DFT results

Q: What does r²SCAN+rVV10 give for the (100) surface of rock-salt YTe [Fm-3m]?
A: The specific surface energy is 0.46 J/m².

Task: estimate the DFT (r2SCAN) result for the (111) surface plane of HfZr4O [C2/c].
Answer: specific surface energy 1.94 J/m²

Task: estimate the DFT (r2SCAN) result for the (120) surface plane of ordered Cd0.8Zn0.2Te [I-4].
Answer: specific surface energy 0.28 J/m²

Q: What does DFT (r2SCAN) give for the (010) surface plane of Ba4Ti3O10 [Fmm2]?
A: The specific surface energy is 0.42 J/m².

Task: estimate the DFT (r2SCAN) result for the (103) surface plane of Nb2In [I4/mmm].
Answer: specific surface energy 1.82 J/m²

Task: estimate the DFT (r2SCAN) result for the (11-23) surface plane of Mn4Sb3Te [P-6m2].
Answer: specific surface energy 0.69 J/m²

Q: What does DFT (r2SCAN) give for the (100) surface of Ag8Zn3Sc4TiF28 [Pm]?
A: The specific surface energy is 0.41 J/m².

Task: estimate the DFT-PBEsol result for the (221) surface plane of HfZn2Al [P4/mmm].
Answer: specific surface energy 2.03 J/m²

Task: estimate the r²SCAN+rVV10 result for the (100) surface plane of raspite (PbWO4).
Answer: specific surface energy 0.44 J/m²

Q: What does r²SCAN+rVV10 give for the (001) surface of Ge5Te7 [C2/m]?
A: The specific surface energy is 0.22 J/m².

Task: estimate the DFT (r2SCAN) result for the (11-3) surface of Gd3Y13O24 [P1].
Answer: specific surface energy 1.07 J/m²

Task: estimate the DFT-PBEsol result for the (112) surface plane of TaNb2B4 [Immm].
Answer: specific surface energy 3.03 J/m²